[DFT (LDA)] tetragonal ZnCs₂F₅ (P4/mmm, #123), -2% equibiaxial strain in (001): volume = 18 Å³ per atom
[DFT-PBEsol] rhombohedral PbRb₂Se₂O₈ (R3̄m, #166): mean electron mass = 0.61 electron masses
[DFT-PBEsol] orthorhombic AlIn₂BAs₄ (Amm2, #38), fixed In₂AlBP₄ cell (remark: without LO-TO splitting): top optical phonon = 616 cm⁻¹
[DFT-HSE06] MgGaBi (F-43m): energy of formation = -0.1 eV per atom